First-principles data

a-SiO2 (4.1 OH/nm²), Mo(CO)6 adsorbed on a full inhibitor layer of 1,2,4-triazole (bound by triazole + OH* → C2H2N3* + H2O; 3.4 per nm²), less one molecule per cell,, supercell area 1.45 nm², p_gas = 10 Pa | transition-state theory on optB88-vdW//r2SCAN+rVV10 (remark: not checked against measurements; one patch of a glass that a learned potential made; the slab has a lower form; with estimated vibrations) | log10 θeq of the intact molecule at 250 °C, neglecting reactions: -5.1